First-principles data

fluorine on oxygen's site in a stack of monoclinic ZrO$_2$(010) sandwiched between TiN(001) electrodes with 5.5 more oxygen atoms per nm², 2.0 Å from the electrode's outer plane at interface 1, at a site bonded to 1 Ti + 2 Zr, 9.2×10¹³ per cm²
functional: LAK
remark: one site in one model; not checked against measurements
formation energy at the Fermi energy of the electrode, using F$_2$ and O$_2$ molecules as chemical potential references: -0.87 eV

isolated neutral Cu–Rb atom pair, lowest electronic state found, spin-unrestricted
functional: scalar-relativistic r2SCAN
N↑ − N↓ at 0.6 Å separation: 2
N↑ − N↓ at 0.7 Å separation: 0.00
N↑ − N↓ at 0.8 Å separation: 0.00
N↑ − N↓ at 0.9 Å separation: 0.00
N↑ − N↓ at 1 Å separation: 0.00
N↑ − N↓ at 1.1 Å separation: 0.00

an isolated pair of neutral C and Sn atoms, lowest electronic state found, spin-unrestricted
functional: scalar-relativistic r2SCAN
N↑ − N↓ at 1.6 Å separation: 2
N↑ − N↓ at 1.8 Å separation: 2

Ru [P63/mmc], interstitial B, most stable site, B next to 6 Ru
functional: DFT-r2SCAN
remark: rough, from a coarse k-mesh
V$_{rel}$: 8.7 Å³

amorphous HfSiO4, reaction Hf-O + H2 → Hf-H + H-O of one molecule with one Hf-O bond, at the bond with the lowest transition state found
functional: r2SCAN on r2SCAN+rVV10 geometries
remark: barely checked against measurements; a learned potential made the glass; probably about 0.2 eV too low, to judge by coupled cluster on molecules; the search is unsure in glasses with a metal; the attacked bond doesn't fully break
reaction barrier measured from the molecule's most stable state beside the bond: 1.01 eV

cyclic adsorbate cyclo[CH$_2$CH$_2$CH$_2$CH$_2$CH$_2$CH$_2$CHCH] on an Ir(111) slab
functional: RPBE//rev-vdW-DF2
remark: the same calculation in rev-vdW-DF2 missed its lab check
adsorbate binding energy (negative = attractive): -0.27 eV
formation energy relative to CH$_4$(g) and H$_2$(g): 7.79 eV

fluorinated wurtzite ZnO(0001), with 5.6 bridging F per nm², etch step *ZnF2 + *O + HF(g) + H2O(g) → *ZnF2-F + *O-H + H2O(g) (HF splitting its H-F bond over ZnF2 and O, with H2O as the proton's relay), 1.08 nm² cell
functional: ωB97M-V//r2SCAN+rVV10
remark: not checked against measurements; the polar slab has an unscreened field
ΔE$_{co}$-ads of the two molecules prior to reaction (negative means binding): -1.98 eV
minimum ΔE$_{rxn}$ over the sites sampled (separated reactants → separated products): -0.91 eV

wurtzite Al$_{0.75}$Sc$_{0.25}$N containing 8.33 at.% yttrium relative to total cations, (0001) film at -2% biaxial strain, one quasi-random Al32Sc12Y4N48 cell, uniform polarization reversal through the layered hexagonal structure
functional: DFT (LDA)
switched charge density along c divided by two (P$_s$): 121.3 μC cm⁻²

the gas-phase reaction Zr(OiPr)4 + H2O → Zr(OH)(OiPr)3 + iPrOH
functional: transition-state theory on ωB97M-V//PBE0-D3(BJ)
remark: not checked against measurements; the saddle lies below the separated products; a structure keeps a stray imaginary mode; the reactants first form a complex; the barrier from the reactants' complex may be much higher
log10 k$_{eff}$ (s⁻¹) per molecule at 100 Pa co-reactant pressure and 200 °C: 1.4
log10 k$_{eff}$ (s⁻¹) per molecule at 100 Pa co-reactant pressure and 300 °C: 1.2
log10 k$_{eff}$ (s⁻¹) per molecule at 100 Pa co-reactant pressure and 400 °C: 1.1

GaAs, Pb$_{\mathrm{Ga}}$ defect, charge +1, no free-carrier scattering, 1e20 defects/cm³
functional: HSE06 (partly with r2SCAN force constants) + T-matrix and Boltzmann transport
remark: the same calculation in r2SCAN missed its lab check on dopants that give free carriers; the defect's scattering is probably a little low; from a small supercell, whose images affect the defect strongly
lattice thermal conductivity at 300 K with a boundary scattering length of 20 nm: 5.93 W m⁻¹ K⁻¹
lattice thermal conductivity at 300 K with a boundary scattering length of 100 nm: 11.4 W m⁻¹ K⁻¹
lattice thermal conductivity at 300 K with a boundary scattering length of 1000 nm: 18.3 W m⁻¹ K⁻¹

association complex formed by RuCl2(CO)3 and Si2H6 in the gas phase before they exchange ligands to yield RuHCl(CO)3 and SiH3SiH2Cl, singlet state
functional: ωB97X-D3(BJ)
r_Si–Cl (bond formed during the reaction): 3.01 Å
Si-Cl Mayer bond order (bond formed by the reaction): 0.10

amorphous InGaZnO4, O atom (bonded to 2 In and 2 Ga; 2.48 Å from the defect) at an O vacancy holding one H (charge -1; as H on metal; the missing O was bonded to 1 In, 1 Ga and 1 Zn; nearest metals In at 1.8 Å, Zn at 1.9 Å, Ga at 2.1 Å, In at 2.7 Å and In at 3.5 Å)
functional: LAK on r2SCAN geometries
remark: such values missed their lab check; a learned potential made the glass; it may ionize in a larger cell; metals trap two of the electrons, and in HSE06 such forms are almost never as stable as charge +1; the sign means little, as η is near 1
nuclear quadrupole coupling constant C_Q of ¹⁷O: 3.16 MHz